DFT results

α-cristobalite SiO2(101) with a single-silanol density of 4.9 nm⁻², band of the O-C stretch of CH3 bonded to O (mixed with the Hf-O stretch of O bonded to C and Hf; the higher in wavenumber of 2 such; one mode per cell) at the reacting site after the step O-Hf(OMe)3* + H2O → O-Hf(OH)(OMe)2* + MeOH (earlier: Hf(OMe)4 monomer binds at O-H and loses OMe as MeOH), cell area 1.6 nm²
functional: PBEsol
remark: not checked against measurements; the product may have lower forms; rough, from few k-points
infrared intensity (per cell, summed over both in-plane directions): 160 km/mol